First-principles data

We ran PBEsol ΔSCF on r²SCAN+rVV10 geometries on a surface Zr atom (bonded to 6 O, and to Cl of the adsorbate; 1.1 Å below the adsorbate-free surface's top heavy atom; one of 2 alike) beside intact adsorbed SiHCl3 on bare monoclinic ZrO2(-111) (coverage 0.75 per nm²) (remark: its lab check passed, but had no case like this; at best metastable, as a reacted form is lower; less sure for a transition metal in a compound) and found that its Zr 3d5/2 BE shift from the substrate signal is 0.08 eV.